{"formula": "hexagonal lanthanum(III) oxide", "case": "Rh_{La}", "xc": "r2SCAN", "remark": "this charge state isn't settled", "distance from the Rh atom to its nearest neighbour, O (charge +5) [Å]": 1.94, "displacement of the Rh atom from the lattice site (charge +5) [Å]": 0.50}
{"formula": "Ni(CO)4/NiAl(110) with mixed Al/Ni termination", "xc": "r²SCAN+rVV10//rev-vdW-DF2", "remark": "the same calculation in rev-vdW-DF2 missed its lab check", "adsorption energy (negative if bound) [eV]": -2.12, "formation energy (against Ni(s), CH4(g), H2O(g) and H2(g)) [eV]": 7.20}
{"formula": "magnesia (MgO)", "case": "Na_{Mg}, charge 0, spin 1/2, about Cs symmetry, nucleus: O with 5 Mg at 2.02 to 2.12 Å and 1 Na at 2.21 Å, 3.09 Å from the atom with the most spin", "xc": "PBEsol on HSE06 geometries", "remark": "HSE06, which gave the structure, may spread the hole too far; its structure isn't quite that of the measured centre", "isotropic ¹⁷O hyperfine coupling a [MHz]": -1.19, "axial ¹⁷O hyperfine coupling b (A∥ = a + 2b) [MHz]": -6.83, "net spin on the atom (in its Voronoi cell) [electrons]": 0.045}
{"formula": "polar orthorhombic Hf0.5Zr0.5O2(111) thin film (space group Pca2_1) with iridium (111) top and bottom electrodes shorted together", "case": "6 cation planes thick, ordered alloy, fcc Ir strained to fit the film, abrupt single-domain model, polarization counted from cubic fluorite, with 1 O removed for each outermost cation at its top interface, polarized toward the top interface", "xc": "TASK on r²SCAN+rVV10 geometries", "remark": "not checked against measurements", "shift of the top interface's electron barrier from the stoichiometric interface's [eV]": -1.14}
{"formula": "single Ru adatom on monolayer MoTe2", "xc": "transition-state theory on PBEsol with r²SCAN+rVV10's prefactor", "remark": "the same calculation in r2SCAN+rVV10 missed its lab check on barriers; the adatom is metastable, as it's lower once it enters or rearranges the surface", "rate per path of hopping in the easiest direction (25 °C) [s⁻¹]": 1.4e-05, "rate per path of hopping in the easiest direction (100 °C) [s⁻¹]": 0.050, "rate per path of hopping in the easiest direction (250 °C) [s⁻¹]": 550, "rate per path of hopping in the easiest direction (400 °C) [s⁻¹]": 98000}
{"formula": "indium(III) phosphide (InP)", "case": "(H_{i}–Cd_{In}) defect complex, charge 0, C3v symmetry, atom: the defect's H, with 1 P and 1 Cd as neighbours", "xc": "r2SCAN", "single-atom (Einstein) wavenumber (stiffest axis, with all other atoms held) [cm-1]": 2370, "single-atom (Einstein) wavenumber (middle axis, with all other atoms held) [cm-1]": 435, "single-atom (Einstein) wavenumber (softest axis, with all other atoms held) [cm-1]": 434}
{"formula": "MFM capacitor at 0 V (ferroelectric: tetragonal P4mm BaTiO3 (001), both electrodes: Cr (001))", "case": "16 cation planes thick, ending in TiO2 below and BaO above, bcc Cr strained to fit the film, abrupt single-domain model, polarized away from the top interface", "xc": "PBEsol on r²SCAN+rVV10 geometries", "remark": "not checked against measurements; carriers spilled into the film in r2SCAN+rVV10, so barriers and fields reflect a pinned band edge, not the interface", "out-of-plane electric field in the film (negative if it opposes the polarization) [MV/cm]": 1.5}
{"formula": "aqueous cleavage of the Si-O bond of Si(OH)F2-OH by F⁻ with NH4⁺", "case": "associative reaction path, 1 M etchant as a preformed complex, 3 added explicit waters", "xc": "LC-ωPBE-D3(BJ)/SMD//B3LYP-D4", "remark": "this method missed its lab check; in ωB97M-V/SMD it lies below a neighboring minimum, so is no barrier from that side", "Gibbs energy of the second transition state relative to the separated reactants (2 H transfers, 25 °C) [kJ/mol]": 29.1}
{"formula": "initially clean HfN(100) after adsorption of 2.5 F atoms per nm²", "case": "reaction HF(g) → F(surface) + 1/2 H2(g), 0.81 nm² surface cell", "xc": "rev-vdW-DF2//r²SCAN+rVV10", "remark": "not checked against measurements", "mean reaction energy (from zero up to this coverage) [eV]": -2.43}
{"formula": "ordered Mg0.75Cd0.25Te", "sg": "P-43m, #215", "case": "Ca_{Cd}, ordered alloy, chemical potentials referenced to the elemental phases", "xc": "rev-vdW-DF2 with HSE06 band edges", "remark": "not checked against measurements", "formation energy with Fermi level in mid gap [eV]": -1.76, "most stable charge with Fermi level in mid gap [e]": 0.00}
{"formula": "α-In2Se3-type AlInSe2Te monolayer, atomic planes Se/Al/Te/In/Se from bottom to top", "case": "polar structure (tetrahedral metal below), homogeneous reversal with the lattice fixed, starting from tetrahedral metal below and octahedral above, s is the all-atom path length", "xc": "r²SCAN+rVV10", "remark": "not checked against measurements", "energy relative to the start at s = 2.68 Å [meV per 5-atom cell]": 8.0, "energy relative to the start at s = 3.1 Å [meV per 5-atom cell]": 32.2, "energy relative to the start at s = 3.51 Å [meV per 5-atom cell]": 43.8, "energy relative to the start at s = 3.89 Å [meV per 5-atom cell]": 35.4, "energy relative to the start at s = 4.28 Å [meV per 5-atom cell]": 13.4, "energy relative to the start at s = 4.66 Å [meV per 5-atom cell]": -8.3}
{"formula": "amorphous In-Zn oxide (In:Zn = 2:1)", "case": "O atom (bonded to 3 In; 2.52 Å from the defect) at an O vacancy holding one H (charge -1; as H on metal; the missing O was bonded to 4 In; nearest metals In at 1.7 Å, In at 2.4 Å, In at 2.5 Å, In at 2.5 Å and Zn at 2.8 Å)", "xc": "HSE06 on r²SCAN geometries", "remark": "such values missed their lab check; a learned potential made the glass; it may ionize in a larger cell; metals trap two of the electrons, and in HSE06 such forms are almost never as stable as charge +1; includes a lasting rearrangement of the glass", "quadrupole coupling C_Q of ¹⁷O [MHz]": 3.87}
{"formula": "m-hafnium dioxide", "case": "substitutional vanadium on the hafnium site, charge -1, spin 1, about C1 symmetry, nucleus: O with 3 Hf at 2.12 to 2.18 Å and 1 V at 2.30 Å, 2.3 Å from the atom with the most spin", "xc": "r²SCAN on HSE06 geometries", "quadrupole coupling eQVzz/h of ¹⁷O [MHz]": -0.43, "net spin on the atom (in its Voronoi cell) [electrons]": -0.002}
{"formula": "the gas-phase dissociation Sc(NH2)(OEt)2 → Sc(NH2)(OEt) + OEt", "xc": "B2GP-PLYP-D3(BJ)//ωB97X-D3(BJ)", "remark": "not checked against measurements; a structure keeps a stray imaginary mode", "bond dissociation energy at 0 K [eV]": 5.08}
{"formula": "tetragonal SrTiO3", "sg": "I4/mcm", "case": "Ir on Ti's site, net spin 3 μB at charge +2 and 2 μB at charge +1", "xc": "DD-r²SCAN", "remark": "depends on the cell's size; may include a distortion of the host itself", "mass-weighted displacement ΔQ between the charge states (+2/+1) [amu^½ Å]": 1.61, "largest displacement of an atom between the charge states (+2/+1) [Å]": 0.08}
{"formula": "molybdenum (Mo)", "sg": "Im-3m, #229", "case": "(100) cleavage with Ga replacing Mo atoms at the fracture plane, Ga areal density 2.52 nm⁻², i.e. 1 per 4 in-plane primitive cells, uncharged cell, interlayer spacing 1.58 Å at the cut", "xc": "PBEsol on rescaled r²SCAN geometries", "remark": "not checked against measurements; may be of another magnetic state", "relaxed work of separation (both faces together) [J/m²]": 6.33}